Relaxed structures from a DFT study of interstitial O near the interface of SiO2 on Si0.5Ge0.5(001) strained to Si

They can include metastable forms and reference structures, such as a clean host or a free molecule. Learned potentials proposed many of the starting structures, and made any amorphous part.

A periodic cell (Ge44H6O70Si89, charge -2), relaxed in r2SCAN:
209
Lattice="10.8886 0 0 0 10.8886 0 0.5626 0.159 30.5215" pbc="T T T"
O 2.908 8.123 0.124
O 8.373 2.686 0.264
Si 1.081 1.563 0.394
Si 4.331 4.14 0.637
Si 1.704 7.089 0.597
Si 9.121 9.092 0.747
Si 4.027 9.222 0.67
Si 7.282 1.554 0.782
Si 7.516 7.328 0.793
O 2.5 0.965 0.879
Si 9.397 3.828 0.892
Si 2.785 5.403 1.892
Ge 0.145 8.254 1.948
Ge 5.684 2.787 2.04
Ge 5.661 8.162 2.007
Si 8.289 5.505 2.054
Si 3.011 10.812 2.059
Si 8.268 10.807 2.116
Ge 0.071 2.667 2.189
Si 1.547 4.069 3.406
Ge 4.189 6.748 3.354
Ge 9.738 6.805 3.441
Si 1.498 9.595 3.404
Ge 4.293 1.355 3.454
Si 6.986 4.152 3.482
Si 6.902 9.541 3.514
Ge 9.603 1.255 3.562
Si 2.872 8.211 4.733
Si 2.899 2.749 4.8
Si 8.329 8.195 4.807
Si 8.311 2.775 4.852
Ge 0.191 5.387 4.863
Ge 5.547 5.415 4.869
Ge 0.148 10.809 4.931
Ge 5.596 10.875 4.945
Ge 1.557 1.377 6.238
Ge 1.59 6.824 6.219
Ge 6.994 6.82 6.233
Si 4.157 9.501 6.238
Ge 7.013 1.397 6.296
Si 4.184 4.064 6.262
Si 9.662 4.062 6.261
Si 9.621 9.482 6.288
Si 2.869 5.411 7.644
Si 8.3 5.393 7.618
Ge 0.158 8.172 7.644
Ge 5.58 8.204 7.641
Si 2.843 10.839 7.634
Ge 0.159 2.748 7.664
Ge 5.59 2.77 7.67
Si 8.315 10.85 7.666
Ge 4.176 1.351 9.026
Ge 9.641 6.766 9.029
Ge 9.643 1.35 9.082
Si 1.552 4.081 9.058
Si 6.997 4.09 9.065
Ge 4.197 6.798 9.069
Si 1.523 9.521 9.056
Si 6.957 9.544 9.057
Si 2.887 2.751 10.446
Si 8.303 8.173 10.389
Ge 5.553 10.874 10.442
Si 8.309 2.757 10.472
Ge 5.611 5.407 10.471
Ge 11.034 5.377 10.45
Si 2.86 8.209 10.45
Ge 11.035 10.83 10.483
Ge 1.551 6.77 11.841
Si 9.596 9.473 11.819
Ge 1.574 1.35 11.855
Ge 6.923 1.392 11.87
Si 4.223 4.065 11.864
Si 9.66 4.065 11.882
Ge 7.016 6.811 11.865
Si 4.162 9.569 11.851
Ge 11.075 2.734 13.249
Si 2.911 5.398 13.241
Ge 10.961 8.113 13.199
Ge 5.587 8.251 13.189
Si 8.223 10.793 13.169
Si 8.337 5.407 13.278
Si 2.867 10.875 13.318
Ge 5.565 2.792 13.366
Ge 9.604 1.248 14.491
Si 1.455 9.441 14.548
Si 1.595 4.075 14.646
Ge 4.256 6.853 14.612
Si 7.021 4.148 14.74
Si 6.913 9.54 14.669
Ge 4.163 1.399 14.818
Ge 9.636 6.777 14.752
Si 10.924 10.71 15.844
Si 8.373 2.657 15.955
Si 2.792 8.168 15.955
Ge 11.131 5.388 16.08
Ge 5.812 5.714 16.102
Si 8.267 8.239 16.069
Si 3.023 3.003 16.206
Ge 5.617 10.894 16.168
O 1.075 0.868 16.571
Si 10.08 3.608 17.227
Si 4.227 4.614 17.34
Si 3.972 9.603 17.337
Si 7.318 1.163 17.411
Si 1.828 6.58 17.387
Si 9.431 9.754 17.357
Si 0.805 2.001 17.691
O 2.301 2.644 17.703
Ge 6.945 7.177 17.758
O 3.069 5.642 17.926
O 8.411 10.929 17.932
H 3.073 10.539 18.072
O 5.015 3.98 18.628
H 9.665 3.987 18.593
O 6.812 2.007 18.729
O 1.107 7.202 18.721
O 9.989 8.965 18.699
Si 5.336 8.548 18.854
O 11.231 1.212 19.036
Si 6.324 3.408 19.368
O 7.552 4.475 19.436
Si 10.633 7.672 19.438
O 9.591 6.418 19.495
Si 8.001 6.037 19.645
O 5.924 9.849 19.71
O 4.753 7.535 20.03
Si 10.909 1.251 20.606
O 5.842 3.121 20.877
O 11.042 8.149 20.939
O 9.313 1.189 20.955
O 0.634 2.625 21.171
O 7.723 6.333 21.244
Si 5.613 10.425 21.188
O 4.619 0.808 21.25
O 0.682 10.8 21.256
O 3.232 2.995 21.473
Si 4.547 7.695 21.626
Si 4.689 2.363 21.703
O 7.009 10.915 21.817
O 1.567 4.993 21.883
Si 10.912 9.456 21.878
Si 1.761 3.373 22.041
O 3.019 7.298 21.981
O 4.901 9.229 22.034
Si 8.567 0.271 22.073
O 9.327 9.73 22.119
O 5.499 6.714 22.481
Si 6.99 6.131 22.675
Si 2.306 6.102 22.8
O 6.933 4.575 23.148
O 5.155 2.542 23.248
O 0.75 9.192 23.291
O 8.698 0.999 23.503
O 1.522 2.856 23.552
O 3.449 5.277 23.598
O 1.313 6.715 23.911
O 7.691 6.977 23.871
Si 6.144 3.511 24.092
H 1.947 3.296 24.296
Si 0.644 8.081 24.453
O 10.001 7.76 24.765
O 7.148 2.565 24.93
Si 8.058 1.228 24.96
Si 3.873 5.151 25.143
O 5.27 4.351 25.168
Si 8.562 7.231 25.21
O 7.181 10.807 25.392
O 2.66 4.291 25.799
O 4.037 6.607 25.808
O 1.353 8.619 25.782
O 9.306 1.495 25.945
O 8.704 5.827 26.017
O 7.939 8.382 26.173
O 5.426 8.851 26.237
Si 6.873 9.581 26.424
H 2.809 10.599 26.371
O 0.749 2.683 26.658
Si 4.537 7.67 26.93
Si 2.125 9.437 26.948
Si 10.129 2.247 27.107
Si 2.02 3.576 27.108
O 9.352 3.629 27.471
Si 8.982 5.214 27.496
O 3.235 8.401 27.562
O 3.172 2.631 27.719
O 5.361 4.128 27.926
O 6.934 10.23 27.905
O 5.4 6.818 28.013
O 1.619 4.738 28.141
O 10.225 6.054 28.141
O 1.062 9.958 28.052
O 10.259 1.147 28.288
O 5.344 1.442 28.342
O 7.626 5.396 28.348
Si 4.557 2.839 28.527
Si 6.037 5.445 28.617
Si 6.182 0.232 29.04
Si 10.941 10.76 29.04
Si 0.583 5.56 29.076
O 9.874 9.716 29.665
H 1.814 2.644 29.788
O 1.435 6.745 29.766
H 7.731 7.258 29.893
O 5.195 10.137 29.855
O 7.287 0.944 29.965
O 4.258 3.23 30.067
O 10.827 4.566 30.152
O 5.75 5.367 30.21
O 0.824 0.437 30.334

A periodic cell (Ge44H6O70Si89), relaxed in HSE06:
209
Lattice="10.8886 0 0 0 10.8886 0 0.5626 0.159 30.5215" pbc="T T T"
O 2.92 8.109 0.167
O 8.374 2.68 0.292
Si 1.093 1.546 0.389
Si 4.353 4.132 0.62
Si 1.718 7.066 0.597
Si 9.15 9.088 0.743
Si 4.04 9.214 0.675
Si 7.287 1.54 0.778
Si 7.543 7.314 0.794
O 2.491 0.944 0.917
Si 9.407 3.818 0.892
Si 2.814 5.393 1.897
Ge 5.695 2.776 2.041
Ge 0.161 8.233 1.957
Ge 5.688 8.15 2.002
Si 8.307 5.498 2.065
Si 3.021 10.794 2.075
Si 8.284 10.802 2.115
Ge 0.085 2.661 2.187
Ge 4.219 6.738 3.347
Si 1.564 4.059 3.403
Ge 9.754 6.791 3.448
Si 1.509 9.572 3.417
Ge 4.311 1.347 3.454
Si 6.998 4.138 3.483
Si 6.92 9.53 3.512
Ge 9.629 1.243 3.553
Si 2.896 8.189 4.741
Si 2.916 2.738 4.804
Si 8.346 8.18 4.817
Si 8.333 2.753 4.85
Ge 0.21 5.381 4.861
Ge 5.561 5.41 4.868
Ge 0.161 10.804 4.934
Ge 5.613 10.87 4.944
Ge 1.566 1.371 6.237
Ge 1.599 6.816 6.219
Ge 6.996 6.811 6.232
Si 4.177 9.498 6.237
Ge 7.021 1.391 6.294
Si 4.201 4.064 6.264
Si 9.679 4.059 6.252
Si 9.637 9.48 6.291
Si 8.32 5.394 7.623
Ge 0.174 8.16 7.649
Ge 5.595 8.197 7.645
Si 2.858 10.841 7.637
Ge 0.172 2.736 7.668
Ge 5.605 2.761 7.674
Si 2.888 5.419 7.657
Si 8.331 10.856 7.677
Ge 4.195 1.348 9.025
Ge 9.665 6.758 9.033
Ge 9.665 1.346 9.09
Si 1.558 4.079 9.058
Si 7.005 4.089 9.068
Ge 4.223 6.799 9.076
Si 1.531 9.519 9.056
Si 6.965 9.541 9.06
Si 2.899 2.742 10.446
Si 8.313 8.162 10.396
Si 8.32 2.75 10.481
Ge 5.624 5.41 10.481
Ge 11.045 5.378 10.459
Si 2.87 8.203 10.46
Ge 11.051 10.835 10.49
Ge 5.567 10.884 10.456
Si 9.606 9.476 11.815
Ge 1.581 1.355 11.862
Ge 6.925 1.4 11.882
Si 4.232 4.066 11.866
Si 9.672 4.066 11.888
Ge 1.551 6.777 11.851
Ge 7.021 6.813 11.874
Si 4.178 9.57 11.862
Ge 10.964 8.115 13.21
Ge 5.592 8.242 13.199
Si 8.23 10.795 13.172
Ge 11.078 2.724 13.262
Si 2.922 5.407 13.251
Si 8.351 5.412 13.289
Si 2.878 10.885 13.329
Ge 5.566 2.791 13.375
Ge 9.611 1.245 14.497
Si 1.599 4.074 14.645
Ge 4.272 6.848 14.622
Si 1.464 9.444 14.555
Si 7.024 4.149 14.739
Si 6.919 9.537 14.668
Ge 4.178 1.393 14.828
Ge 9.645 6.78 14.761
Si 10.938 10.719 15.858
Si 8.375 2.655 15.952
Si 2.8 8.161 15.961
Ge 11.136 5.383 16.077
Ge 5.823 5.713 16.117
Si 8.259 8.231 16.078
Si 3.02 2.995 16.213
Ge 5.623 10.881 16.176
O 1.079 0.877 16.58
Si 10.08 3.608 17.223
Si 4.233 4.601 17.346
Si 3.977 9.594 17.346
Si 7.322 1.165 17.413
Si 1.83 6.574 17.391
Si 9.436 9.749 17.354
Si 0.802 2.005 17.707
O 2.293 2.655 17.697
Ge 6.946 7.179 17.78
O 3.072 5.634 17.898
O 8.419 10.929 17.898
H 3.065 10.546 18.035
O 5.027 3.97 18.617
H 9.645 4.014 18.57
O 6.819 2.015 18.711
O 1.104 7.195 18.708
O 9.998 8.947 18.669
Si 5.33 8.552 18.882
O 11.214 1.228 19.041
Si 6.329 3.405 19.376
O 7.553 4.476 19.421
Si 10.639 7.671 19.44
O 9.596 6.42 19.49
Si 8.016 6.025 19.665
O 5.911 9.858 19.708
O 4.759 7.534 20.041
Si 10.918 1.263 20.622
O 5.843 3.112 20.871
O 11.053 8.168 20.921
O 9.328 1.202 20.977
O 0.656 2.636 21.161
O 7.735 6.316 21.25
Si 5.62 10.427 21.2
O 0.697 10.808 21.246
O 4.63 0.807 21.261
O 3.243 2.996 21.481
Si 4.561 7.694 21.643
Si 4.695 2.36 21.713
O 7.028 10.905 21.797
O 1.582 4.995 21.896
Si 10.928 9.467 21.874
Si 1.774 3.376 22.049
O 3.038 7.291 21.989
O 4.915 9.228 22.037
Si 8.578 0.27 22.081
O 9.345 9.736 22.108
O 5.527 6.722 22.485
Si 7.009 6.126 22.69
Si 2.318 6.104 22.814
O 5.17 2.541 23.249
O 6.939 4.574 23.159
O 0.765 9.195 23.279
O 8.69 0.977 23.517
O 1.524 2.847 23.549
O 3.458 5.282 23.613
O 1.325 6.727 23.914
O 7.729 6.967 23.872
Si 6.152 3.507 24.1
H 1.935 3.286 24.298
Si 0.661 8.095 24.451
O 10.022 7.779 24.778
O 7.154 2.561 24.933
Si 8.057 1.222 24.971
O 5.274 4.338 25.175
Si 3.881 5.14 25.153
Si 8.589 7.238 25.213
O 7.178 10.812 25.42
O 2.67 4.276 25.805
O 4.046 6.587 25.831
O 1.378 8.646 25.77
O 9.307 1.493 25.951
O 8.739 5.839 26.028
O 7.948 8.383 26.169
O 5.437 8.833 26.248
Si 6.877 9.571 26.427
H 2.834 10.616 26.396
O 0.759 2.667 26.665
Si 4.542 7.659 26.937
Si 2.144 9.444 26.945
Si 10.136 2.242 27.103
Si 2.028 3.562 27.105
O 9.37 3.627 27.477
Si 8.996 5.21 27.496
O 3.242 8.399 27.564
O 3.177 2.625 27.736
O 5.373 4.115 27.939
O 6.927 10.207 27.921
O 5.395 6.808 28.032
O 1.62 4.715 28.147
O 1.076 9.951 28.055
O 10.228 6.041 28.176
O 10.265 1.14 28.288
O 7.635 5.394 28.343
O 5.352 1.435 28.36
Si 4.566 2.832 28.528
Si 6.048 5.437 28.609
Si 6.186 0.221 29.04
Si 10.954 10.757 29.026
Si 0.594 5.537 29.079
O 9.897 9.711 29.676
H 1.855 2.639 29.804
O 1.455 6.71 29.786
H 7.771 7.224 29.899
O 5.2 10.142 29.881
O 7.289 0.92 29.982
O 4.273 3.218 30.076
O 10.853 4.555 30.178
O 5.775 5.353 30.211
O 0.827 0.434 30.333

A periodic cell (Ge44H6O70Si89, charge -2), relaxed in HSE06:
209
Lattice="10.8886 0 0 0 10.8886 0 0.5626 0.159 30.5215" pbc="T T T"
O 2.867 8.09 0.203
O 8.442 2.727 0.309
Si 3.905 9.355 0.536
Si 7.332 1.554 0.608
Si 4.459 4.163 0.598
Si 1.69 7.056 0.613
Si 1.38 1.202 0.724
Si 9.17 9.093 0.729
Si 7.523 7.344 0.769
Si 9.52 3.818 0.87
Si 2.829 5.373 1.861
Ge 5.605 8.248 1.881
Ge 5.75 2.751 1.982
Si 8.336 5.503 2.013
Ge 0.145 8.221 1.987
Si 2.798 10.796 2.045
Si 8.254 10.819 2.036
Ge 0.158 2.615 2.176
Ge 4.215 1.37 3.317
Ge 4.228 6.77 3.279
Si 1.57 4.069 3.397
Si 7.023 4.127 3.437
Ge 9.715 6.797 3.45
Si 6.881 9.537 3.433
Ge 9.603 1.252 3.505
Si 1.472 9.537 3.476
Si 2.882 8.152 4.739
Si 2.915 2.749 4.781
Si 8.325 2.751 4.828
Ge 0.187 5.383 4.841
Ge 5.55 5.408 4.797
Si 8.299 8.205 4.784
Ge 5.537 10.886 4.831
Ge 0.099 10.8 4.926
Ge 1.54 1.37 6.197
Ge 6.962 1.378 6.222
Si 4.199 4.076 6.232
Si 9.665 4.055 6.236
Ge 1.576 6.802 6.214
Ge 6.966 6.809 6.192
Si 4.158 9.505 6.196
Si 9.587 9.482 6.284
Ge 0.16 2.735 7.648
Ge 5.59 2.76 7.641
Si 2.87 5.408 7.64
Si 8.298 5.399 7.594
Ge 0.146 8.162 7.627
Ge 5.573 8.203 7.612
Si 2.833 10.841 7.604
Si 8.271 10.861 7.646
Ge 4.171 1.351 8.995
Si 1.54 4.073 9.047
Si 6.984 4.09 9.042
Ge 9.639 6.761 9.014
Si 1.506 9.523 9.032
Si 6.933 9.539 9.046
Ge 9.626 1.349 9.054
Ge 4.198 6.808 9.05
Si 2.88 2.738 10.432
Ge 11.022 5.381 10.442
Si 2.843 8.207 10.441
Si 8.289 8.165 10.381
Ge 5.536 10.885 10.438
Si 8.297 2.755 10.462
Ge 5.598 5.412 10.456
Ge 11.016 10.839 10.462
Ge 1.551 1.355 11.843
Ge 1.526 6.78 11.839
Si 9.584 9.478 11.802
Si 4.149 9.573 11.848
Ge 6.9 1.402 11.865
Si 4.209 4.068 11.851
Si 9.648 4.069 11.873
Ge 6.995 6.813 11.857
Ge 11.059 2.732 13.249
Si 2.899 5.408 13.241
Ge 10.943 8.122 13.205
Ge 5.565 8.243 13.185
Si 8.211 10.801 13.16
Si 8.326 5.415 13.276
Si 2.848 10.887 13.317
Ge 5.54 2.792 13.366
Ge 9.598 1.25 14.487
Si 1.576 4.08 14.644
Ge 4.249 6.848 14.616
Si 1.442 9.452 14.556
Si 6.997 4.152 14.729
Si 6.893 9.541 14.651
Ge 4.146 1.396 14.824
Ge 9.62 6.782 14.752
Si 8.354 2.657 15.936
Si 10.912 10.722 15.862
Si 2.783 8.164 15.96
Ge 11.111 5.39 16.079
Ge 5.795 5.712 16.116
Si 8.224 8.229 16.063
Si 2.983 2.993 16.223
Ge 5.595 10.877 16.166
O 1.037 0.855 16.638
Si 10.054 3.606 17.215
Si 9.401 9.744 17.337
Si 7.295 1.168 17.395
Si 4.207 4.598 17.354
Si 1.806 6.586 17.397
Si 3.964 9.586 17.357
Si 0.761 2.002 17.749
O 2.254 2.657 17.703
Ge 6.921 7.184 17.773
O 3.046 5.637 17.896
O 8.39 10.931 17.873
H 3.045 10.548 18.022
O 5.002 3.973 18.623
H 9.608 4.021 18.554
O 9.977 8.949 18.642
O 6.793 2.026 18.68
O 1.095 7.223 18.711
Si 5.319 8.558 18.909
O 11.152 1.277 19.095
Si 6.315 3.408 19.374
O 7.537 4.483 19.376
O 9.592 6.421 19.436
Si 10.619 7.688 19.441
Si 8.015 6.025 19.64
O 5.894 9.868 19.713
O 4.774 7.523 20.057
Si 10.915 1.273 20.704
O 5.868 3.109 20.869
O 10.99 8.188 20.921
O 9.353 1.228 21.121
O 0.726 2.623 21.209
O 7.755 6.321 21.212
Si 5.67 10.421 21.236
O 0.716 10.791 21.24
O 4.682 0.805 21.306
O 3.305 2.992 21.523
Si 4.6 7.677 21.673
Si 4.757 2.356 21.769
O 7.093 10.86 21.777
Si 10.931 9.476 21.916
O 1.63 4.973 21.956
O 3.082 7.259 22.017
O 4.947 9.213 22.047
Si 1.839 3.355 22.113
O 9.387 9.779 22.243
Si 8.588 0.316 22.272
O 5.589 6.712 22.49
Si 7.072 6.103 22.681
Si 2.376 6.08 22.873
O 7.02 4.548 23.101
O 5.263 2.546 23.282
O 0.852 9.15 23.26
O 1.613 2.804 23.6
O 3.523 5.263 23.649
O 8.581 1.025 23.66
O 7.836 6.929 23.832
O 1.39 6.713 23.968
Si 6.289 3.496 24.123
H 2.015 3.21 24.373
Si 0.727 8.097 24.477
O 10.087 7.781 24.791
O 7.271 2.616 24.982
O 5.414 4.398 25.148
Si 3.985 5.113 25.186
Si 8.666 7.177 25.205
Si 8.143 1.243 25.324
O 7.309 10.652 25.321
O 9.757 1.531 25.672
O 2.825 4.187 25.835
O 1.449 8.682 25.77
O 4.079 6.552 25.879
O 8.851 5.762 25.976
O 5.48 8.778 26.115
O 7.969 8.235 26.194
Si 6.934 9.483 26.361
H 2.903 10.644 26.401
O 0.879 2.687 26.729
Si 4.612 7.675 26.919
Si 10.232 2.196 27.049
Si 2.234 9.464 26.955
O 7.878 1.455 27.078
Si 2.116 3.58 27.16
O 9.506 3.608 27.463
Si 9.056 5.15 27.463
O 3.318 8.405 27.55
O 3.192 2.65 27.903
O 5.293 4.262 27.911
O 6.918 10.104 27.858
O 5.508 6.897 28.031
O 5.516 1.587 28.108
O 1.708 4.824 28.104
O 1.173 9.918 28.086
Si 6.941 0.81 28.205
O 10.234 6.028 28.195
O 10.408 1.123 28.278
O 7.672 5.34 28.281
Si 4.671 2.869 28.493
Si 6.098 5.498 28.582
Si 11.081 10.764 29.045
Si 0.631 5.546 29.054
O 7.511 1.088 29.703
O 9.992 9.732 29.69
O 1.406 6.746 29.808
H 7.838 7.223 29.862
O 4.97 10.379 29.892
O 4.531 3.16 30.085
O 10.985 4.498 30.151
O 5.85 5.411 30.198
H 2.62 2.27 30.33
O 0.973 0.394 30.36

A periodic cell (Ge44H6O70Si89, charge +1, net moment 1 μB), relaxed in HSE06:
209
Lattice="10.8886 0 0 0 10.8886 0 0.5626 0.159 30.5215" pbc="T T T"
O 2.918 8.111 0.166
O 8.371 2.682 0.292
Si 1.09 1.54 0.375
Si 4.352 4.133 0.601
Si 1.716 7.065 0.582
Si 9.146 9.088 0.727
Si 4.041 9.215 0.661
Si 7.287 1.538 0.763
Si 7.54 7.311 0.781
O 2.488 0.945 0.915
Si 9.409 3.82 0.881
Si 2.816 5.394 1.893
Ge 0.157 8.233 1.949
Ge 5.69 2.774 2.032
Ge 5.687 8.149 1.99
Si 8.306 5.499 2.057
Si 3.022 10.793 2.065
Si 8.288 10.801 2.111
Ge 0.086 2.66 2.175
Ge 4.221 6.738 3.334
Ge 4.311 1.347 3.444
Si 1.562 4.058 3.39
Ge 9.753 6.791 3.437
Si 1.51 9.569 3.403
Ge 9.633 1.246 3.54
Si 6.997 4.135 3.466
Si 6.919 9.528 3.499
Si 2.896 8.188 4.742
Si 2.914 2.738 4.802
Si 8.332 2.752 4.849
Si 8.345 8.178 4.816
Ge 0.212 5.38 4.856
Ge 5.565 5.412 4.863
Ge 0.163 10.801 4.929
Ge 5.613 10.87 4.938
Ge 1.565 1.367 6.228
Si 9.681 4.06 6.242
Ge 1.598 6.812 6.211
Ge 6.996 6.809 6.227
Si 4.179 9.499 6.229
Ge 7.02 1.387 6.285
Si 4.202 4.066 6.251
Si 9.638 9.482 6.282
Si 8.324 5.393 7.628
Ge 5.593 8.195 7.649
Si 2.861 10.841 7.642
Ge 0.171 2.734 7.67
Ge 5.604 2.761 7.676
Si 2.89 5.418 7.662
Ge 0.176 8.159 7.652
Si 8.332 10.856 7.683
Ge 4.196 1.35 9.023
Ge 9.666 6.76 9.032
Ge 9.665 1.348 9.088
Si 1.559 4.076 9.053
Si 7.005 4.088 9.064
Ge 4.224 6.8 9.075
Si 1.532 9.518 9.052
Si 6.965 9.539 9.057
Si 8.312 8.161 10.405
Si 2.899 2.741 10.457
Si 8.319 2.75 10.492
Ge 5.626 5.41 10.49
Ge 11.05 5.379 10.467
Si 2.869 8.202 10.472
Ge 11.053 10.835 10.498
Ge 5.569 10.885 10.463
Si 9.607 9.476 11.818
Ge 1.581 1.353 11.865
Ge 6.923 1.402 11.886
Si 4.233 4.066 11.869
Si 9.673 4.067 11.889
Ge 1.552 6.775 11.858
Ge 7.022 6.812 11.88
Si 4.179 9.572 11.864
Ge 10.963 8.115 13.223
Ge 5.591 8.241 13.213
Si 8.229 10.795 13.18
Ge 11.077 2.722 13.274
Si 2.925 5.406 13.266
Si 8.354 5.413 13.301
Si 2.881 10.886 13.341
Ge 5.566 2.792 13.389
Ge 9.609 1.245 14.503
Ge 4.272 6.847 14.634
Si 1.467 9.444 14.561
Si 1.6 4.072 14.653
Si 7.026 4.151 14.748
Si 6.921 9.538 14.676
Ge 4.179 1.393 14.837
Ge 9.646 6.78 14.772
Si 10.94 10.721 15.866
Si 8.379 2.656 15.963
Si 2.801 8.162 15.973
Ge 11.139 5.382 16.09
Ge 5.828 5.717 16.129
Si 8.26 8.233 16.09
Si 3.022 2.996 16.227
Ge 5.625 10.88 16.187
O 1.078 0.891 16.569
Si 10.082 3.61 17.237
Si 7.324 1.166 17.424
Si 4.237 4.601 17.359
Si 1.832 6.576 17.405
Si 3.977 9.596 17.355
Si 9.441 9.749 17.367
Si 0.803 2.003 17.717
O 2.295 2.654 17.704
Ge 6.95 7.181 17.792
O 3.076 5.636 17.903
O 8.421 10.929 17.9
H 3.061 10.554 18.032
O 5.033 3.969 18.623
H 9.643 4.02 18.581
O 6.822 2.017 18.717
O 1.105 7.196 18.716
O 10.002 8.945 18.675
Si 5.33 8.555 18.893
O 11.211 1.212 19.036
Si 6.333 3.405 19.388
O 7.557 4.476 19.421
O 9.598 6.42 19.493
Si 10.642 7.671 19.455
Si 8.021 6.022 19.677
O 5.908 9.865 19.708
O 4.759 7.534 20.042
Si 10.921 1.26 20.624
O 5.848 3.111 20.88
O 11.054 8.17 20.931
O 9.331 1.202 20.975
O 0.663 2.639 21.14
Si 5.621 10.43 21.206
O 0.703 10.809 21.248
O 4.63 0.809 21.264
O 7.735 6.316 21.254
O 3.247 3.002 21.474
Si 4.559 7.694 21.648
Si 4.694 2.361 21.72
O 7.032 10.906 21.794
O 1.581 4.997 21.888
Si 10.932 9.472 21.884
Si 1.775 3.379 22.038
O 3.035 7.294 21.987
O 4.918 9.228 22.037
Si 8.58 0.274 22.083
O 9.35 9.741 22.116
O 5.525 6.72 22.485
Si 7.006 6.124 22.696
Si 2.315 6.105 22.809
O 6.938 4.573 23.163
O 5.166 2.541 23.256
O 0.772 9.2 23.287
O 8.689 0.99 23.515
O 1.522 2.842 23.535
O 3.456 5.284 23.608
O 1.322 6.725 23.911
O 7.724 6.969 23.873
Si 6.15 3.508 24.105
H 1.931 3.281 24.285
Si 0.661 8.092 24.452
O 10.021 7.78 24.775
O 7.149 2.562 24.942
Si 8.053 1.224 24.968
Si 3.878 5.142 25.147
O 5.271 4.343 25.177
Si 8.589 7.238 25.21
O 7.176 10.808 25.411
O 2.667 4.273 25.797
O 4.036 6.587 25.833
O 1.375 8.635 25.776
O 9.3 1.485 25.956
O 8.74 5.838 26.024
O 7.949 8.38 26.171
O 5.436 8.831 26.24
Si 6.877 9.568 26.416
H 2.83 10.616 26.387
O 0.756 2.663 26.658
Si 4.539 7.661 26.931
Si 2.146 9.443 26.939
Si 10.133 2.24 27.097
Si 2.025 3.558 27.092
O 9.371 3.626 27.479
Si 8.994 5.207 27.489
O 3.247 8.406 27.567
O 3.173 2.622 27.731
O 5.368 4.118 27.935
O 6.926 10.205 27.912
O 5.394 6.812 28.03
O 1.619 4.709 28.142
O 1.081 9.952 28.058
O 10.223 6.039 28.178
O 10.266 1.145 28.292
O 7.634 5.393 28.341
O 5.355 1.439 28.358
Si 4.562 2.832 28.516
Si 6.047 5.44 28.597
Si 6.187 0.22 29.025
Si 10.955 10.757 29.017
Si 0.594 5.534 29.066
O 9.893 9.71 29.668
H 1.853 2.633 29.792
O 1.457 6.707 29.778
H 7.771 7.215 29.888
O 5.201 10.145 29.876
O 7.291 0.913 29.977
O 4.269 3.217 30.068
O 10.863 4.557 30.18
O 5.776 5.356 30.205
O 0.818 0.426 30.338
